Within GGA-PBE, the (001) facet of NbPS (No. 71) (film thickness 12.0 Å) is found to have a WF of 5.07 eV.